akimotoite (MgSiO3) (R-3), +4.5% shear strain between [11-20] and [0001] / HSE06 hybrid DFT / mean nearest-neighbor separation 1.800 Å / shortest Si–neighbor distance in the first coordination shell 1.759 Å / d_max from Si to its first coordination shell 1.845 Å
TiAuZn₄ (P6/mmm), at the lattice parameters of ZrAuZn₄ / r2SCAN meta-GGA / mean nearest-neighbor separation 2.614 Å / average distance from the Ti site to its 14 nearest neighbors 2.883 Å
antiferrodistortive strontium titanate, +2% [100] uniaxial strain, lateral dimensions fixed / r2SCAN meta-GGA / mean nearest-neighbor separation 2.115 Å / shortest Sr–neighbor distance in the first coordination shell 2.722 Å / d_max from Sr to its first coordination shell 2.833 Å
delafossite AgInO2 (R-3m), +2.4% uniaxial strain along [1-100], other dimensions held / HSE06 hybrid DFT / mean nearest-neighbor separation 2.116 Å / shortest In–neighbor distance in the first coordination shell 2.187 Å / d_max from In to its first coordination shell 2.214 Å
TaWTiRu (F-43m), on the lattice of TaWMoRu / DFT (PBEsol) / mean nearest-neighbor separation 2.717 Å / average distance from the Ti site to its 8 nearest neighbors 2.717 Å
TlInSeCl6 (I-4), -2.4% uniaxial strain along [001], other dimensions held / r2SCAN meta-GGA / mean nearest-neighbor separation 2.643 Å / shortest Tl–neighbor distance in the first coordination shell 3.462 Å / d_max from Tl to its first coordination shell 3.505 Å
InAl₃N₂As₂ (Cm), at the lattice parameters of GaAl₃N₂As₂ / r2SCAN meta-GGA / mean nearest-neighbor separation 2.096 Å
Au3InSnBi (R3), +1.8% shear strain between [11-20] and [1-100] / r2SCAN meta-GGA / mean nearest-neighbor separation 2.865 Å / shortest In–neighbor distance in the first coordination shell 2.861 Å / d_max from In to its first coordination shell 3.171 Å
TaAgZn2 (P4mm), on the lattice of TaCuZn2 / r2SCAN meta-GGA / mean nearest-neighbor separation 2.589 Å / average distance from the Ag site to its 12 nearest neighbors 2.779 Å
BaMg₂Sb₂O₈ (R3̄), at the lattice parameters of BaMg₂As₂O₈ / r2SCAN meta-GGA / mean nearest-neighbor separation 1.965 Å / average distance from the Sb site to its 4 nearest neighbors 1.866 Å
BaMgZn (P4/nmm), at the lattice parameters of BaMgAu / r2SCAN meta-GGA / mean nearest-neighbor separation 3.033 Å / average distance from the Zn site to its 4 nearest neighbors 2.847 Å
FrBiN₂ (Fd3̄m), at the lattice parameters of FrNbN₂ / r2SCAN meta-GGA / mean nearest-neighbor separation 2.374 Å / average distance from the Bi site to its 4 nearest neighbors 1.932 Å
MgNiZn (Imma), at the lattice parameters of MgIrZn / r2SCAN meta-GGA / mean nearest-neighbor separation 2.626 Å / average distance from the Ni site to its 12 nearest neighbors 2.774 Å
Ba₃In₂O₆ (I4/mmm), under +1.5% shear between [110] and [001] / HSE06 hybrid DFT / mean nearest-neighbor separation 2.245 Å / shortest Ba–neighbor distance in the first coordination shell 2.557 Å / d_max from Ba to its first coordination shell 2.786 Å
ScNbW4 (F-43m), on the lattice of ScZrW4 / r2SCAN meta-GGA / mean nearest-neighbor separation 2.845 Å / average distance from the Nb site to its 16 nearest neighbors 3.192 Å
MgIn2SnAs4 (I-42m), +1.5% biaxial strain in the (001) plane, other dimensions held / HSE06 hybrid DFT / mean nearest-neighbor separation 2.648 Å / shortest Mg–neighbor distance in the first coordination shell 2.654 Å / d_max from Mg to its first coordination shell 2.654 Å